DFT results

Task: estimate the harmonic transition-state theory on r²SCAN+rVV10//rev-vdW-DF2 result for the reaction Ru(cymene)(chd)* + O* → Ru(cymene)* + cyclo[CH(O)CH2CH2CHCHCH]* on Ru(10-15) precovered with 5.9 O per nm² (1.69 nm² cell, chd: 1,3-cyclohexadiene, cymene: p-cymene) (remark: the same calculation in rev-vdW-DF2 missed its lab check on clean surfaces' barriers; the layer rearranges into a higher form than its reference, and a lower one may exist; an adsorbate's ring lies on the surface, and has nearly left its metal; an adsorbed state may be short-lived; it may split as it lands; the barrier may be far too high, as the path may not begin at the reactant's lowest pose; the search may have missed a lower arrangement of the layer; a lower path, on which other bonds change too, may exist; an earlier saddle may be higher; may be too fast, as any rise to the separated fragments isn't counted).
Answer: log10 of the forward rate constant in s⁻¹ (200 °C, per site at unit coverages) -13.3, log10 of the forward rate constant in s⁻¹ (300 °C, per site at unit coverages) -8.4 and log10 of the forward rate constant in s⁻¹ (400 °C, per site at unit coverages) -4.9

Task: estimate the harmonic transition-state theory on optB88-vdW//rev-vdW-DF2 result for the dissociation step *CH3OH → *CH3 + *OH on Cl/Mo(110) with 5.3 Cl atoms per nm² already on the surface (1.12 nm² surface supercell) (remark: the same calculation in rev-vdW-DF2 missed its lab check on clean surfaces' barriers; a structure isn't fully relaxed; a lower path, on which other bonds change too, may exist).
Answer: log10 of the forward rate constant in s⁻¹ (200 °C) 1.7, log10 of the forward rate constant in s⁻¹ (300 °C) 3.8, log10 of the forward rate constant in s⁻¹ (400 °C) 5.4 and log10 of the reaction probability per collision from the gas (300 °C, if the layer doesn't block it) -6.9

Task: estimate the harmonic transition-state theory on r²SCAN+rVV10//rev-vdW-DF2 result for the reaction Al(CH3)F* → Al(CH3)* + F* on Pt(111) (remark: the same calculation in rev-vdW-DF2 missed its lab check on barriers; a bond is so stretched that an adsorbate may be little more than its pieces).
Answer: log10 of the forward rate constant in s⁻¹ (200 °C) -8.9, log10 of the forward rate constant in s⁻¹ (300 °C) -5.0 and log10 of the forward rate constant in s⁻¹ (400 °C) -2.2

Task: estimate the harmonic transition-state theory on rev-vdW-DF2 result for the reaction Si2H6* → 2 SiH3* on Si-terminated Mo3Si(110) precovered with 3.7 N(CH3)2 per nm² (1.35 nm² cell) (remark: this method missed its lab check on clean surfaces' barriers; the layer rearranges into a higher form than its reference, and a lower one may exist; an adsorbate has partly split; an adsorbed state may be short-lived; the search may have missed a lower arrangement of the layer).
Answer: log10 of the forward rate constant in s⁻¹ (200 °C) 10.1, log10 of the forward rate constant in s⁻¹ (300 °C) 10.6 and log10 of the forward rate constant in s⁻¹ (400 °C) 10.9

Task: estimate the harmonic transition-state theory on rev-vdW-DF2 result for the reaction SiCl3I* → SiCl2I* + Cl* on Si/Ti-terminated C54-TiSi2(131) (axes a < b < c) (remark: this method missed its lab check on barriers; an adsorbate has partly split; it probably has a faster way to split; further bonds break past the saddle).
Answer: log10 of the forward rate constant in s⁻¹ (200 °C) 10.8, log10 of the forward rate constant in s⁻¹ (300 °C) 11.1 and log10 of the forward rate constant in s⁻¹ (400 °C) 11.3

Task: estimate the harmonic transition-state theory on RPBE//rev-vdW-DF2 result for the reaction TiCpCl3* → TiCl3* + (Cp)* on Al-terminated Al3Ti(110) precovered with 2.9 CH3CH(CH2)CH3 per nm² (1.4 nm² surface supercell) (remark: the program warned about an electronic state; the barrier may be too high, as the path starts above the reactants' lowest state; the layer rearranges into a higher form than its reference, and a lower one may exist; the search may have missed a lower arrangement of the layer; may be too fast, as any rise to the separated fragments isn't counted; the reactant is unbound in this method, so this means little).
Answer: log10 of the forward rate constant in s⁻¹ (200 °C) -13.9, log10 of the forward rate constant in s⁻¹ (300 °C) -9.3 and log10 of the forward rate constant in s⁻¹ (400 °C) -6.1

Q: What does harmonic transition-state theory on RPBE//rev-vdW-DF2 give for the elementary step AlHF* → AlH* + F* at the Al/Ru-terminated (110) surface of RuAl?
A: The log10 of the forward rate constant in s⁻¹ (200 °C) is -4.4, the log10 of the forward rate constant in s⁻¹ (300 °C) is -1.3, the log10 of the forward rate constant in s⁻¹ (400 °C) is 0.8 and the log10 of the backward rate constant in s⁻¹ (300 °C, per site at unit coverages) is 13.1.

Task: estimate the harmonic transition-state theory on RPBE//rev-vdW-DF2 result for CHCCHCHCHCCH(ads) → CHCCHCHCHCC(ads) + H(ads) on the Rh(100) surface.
Answer: log10 of the forward rate constant in s⁻¹ (200 °C) 4.5, log10 of the forward rate constant in s⁻¹ (300 °C) 6.0, log10 of the forward rate constant in s⁻¹ (400 °C) 7.2 and log10 of the backward rate constant in s⁻¹ (300 °C, per site at unit coverages) 7.3